DFT results

r2SCAN run on stannite-type copper manganese tin sulfide finished: percentage change in lattice constant a for a volume change of 1% = 0.33, percentage change in lattice constant c for a volume change of 1% = 0.35
r²SCAN+rVV10 and r²SCAN run on BaZnSnS4 in Fdd2 finished: maximum thickness-shear electromechanical coupling coefficient k² = 0.1 %, largest effective transverse piezoelectric coefficient of a clamped film = 0.07 C m⁻², highest figure of merit for piezoelectric energy harvesting = 0.06 GPa